Simulation summary

| crystal | symmetry | case | theory | remark | magnetic moment [Bohr magnetons per atom] |
|---|---|---|---|---|---|
| cesium potassium chromium bromide Cs2KCrBr6 | Fm-3m, no. 225 | (110) facet, 7.9 Å film | r²SCAN+rVV10 | - | 0.30 |
| Ba2CrO3F(100) | P4/nmm, no. 129 | 5.9 Å film | r2SCAN meta-GGA | - | 0.43 |
| HfVS2Se2 | Cm | sheet, 1 layer | optPBE-vdW | - | 0.18 |
| CaCo4As2 | P42/mnm | - | HSE06 hybrid DFT | doubtful: the cells may be in different spin or electronic states, so their differences needn't come from the stated change | 1.02 |
| FePtNi | - | (100) film, about 8 Å thick (on the ordered crystal's own axes), with Mn for the outermost Fe | r2SCAN meta-GGA | - | 1.55 |
| PtNi2Cu3 intermetallic | R-3m, no. 166 | - | r2SCAN meta-GGA | - | 0.22 |
| Ti3Au5 intermetallic | P4/mmm, no. 123 | - | AM05 | - | 0.00 |
| potassium sodium ruthenium oxide KNaRu2O6 | C2/c, no. 15 | (001) facet, 3.4 Å film | HSE06 hybrid DFT | not the ground state; doubtful: a missing or small moment may come from starting with too little spin, or none | 0.00 |
| Pd5Ni intermetallic | P4/mmm, no. 123 | - | DFT-LDA | - | 0.32 |
| Fe5Co6Si | Immm | (001) surface, 5.9 Å film | r2SCAN meta-GGA | - | 2.03 |
| TiAl3-type VPd3(100) | - | 7.6 Å film | DFT (PBEsol) | not the ground state | 0.23 |
| RuCo3 intermetallic | P-6m2, no. 187 | (11-20) facet, 7.7 Å film | r2SCAN meta-GGA | - | 1.52 |
| Ni2Ru2Co4Si3Ge | Pm, no. 6 | - | HSE06 hybrid DFT | - | 0.58 |
| EuI2 | Pbca | (010) surface, 14.8 Å film | r2SCAN meta-GGA | - | 2.33 |
| MnFePt2Ni8 | C2/m | - | rev-vdW-DF2 | - | 0.99 |
| CoNi5 intermetallic | P-6m2, no. 187 | (11-20) facet, 3.7 Å film | DFT (PBEsol) | - | 0.94 |